{"compound": "L12 TiIr3", "space_group": "Pm-3m", "system": "(111) surface, 4.4 Å film", "method": "r²SCAN+rVV10", "remark": "doubtful", "N(E) within ~0.2 eV of EF [states/eV per atom]": 0.663}
{"compound": "L12 Pt3Sn", "space_group": "Pm-3m", "system": "(111) surface, 6.9 Å film", "method": "HSE06", "N(E) within ~0.2 eV of EF [states/eV per atom]": 0.634}